Calculated properties

With r2SCAN, we obtain for trigonal Ti$_3$S$_4$Se$_2$ (space group P$\bar{3}$m1) a calculated band-gap energy of 0.00 eV.
Calculations on Al6P4SbAs (space group Cm) with PET-OMAD-S+D3(BJ) (machine-learned potential) yield a lowest q = 0 optical phonon frequency ν$_{opt}$ (minus sign if imaginary) of 69.86 cm⁻¹.
Calculations on orthorhombic TaMo$_3$S$_8$ (space group Imm2) (-2.25% equibiaxial strain in (010)) with rev-vdW-DF2 yield a DOS near E$_F$ (about ±0.4 eV) of 0.293 states/eV per atom, an energy relative to the unstrained structure of 16.38 meV/atom and an avg. in-plane stress (+ = tension) of -6.447 GPa.
Calculations on orthorhombic CsCuO$_2$ (space group Cmcm) (-1.5% equibiaxial strain in (001)) with PBEsol (remark: without LO-TO splitting) yield a maximum zone-center phonon frequency (no LO-TO splitting) of 659 cm⁻¹.